{"formula": "tetragonal ordered In0.5Al0.5P", "sg": "P-4m2", "case": "Bi substituting for In (Bi_{In})", "xc": "HSE06", "nearest-neighbor Bi-P distance (charge state +2) [Å]": 2.58, "bismuth displacement from the lattice site in the +2 charge state [Å]": 0.01, "nearest-neighbor Bi-P distance (charge state +1) [Å]": 2.65, "bismuth displacement from the lattice site in the +1 charge state [Å]": 0.01, "nearest-neighbor Bi-P distance (charge state 0) [Å]": 2.72, "bismuth displacement from the lattice site in the 0 charge state [Å]": 0.01}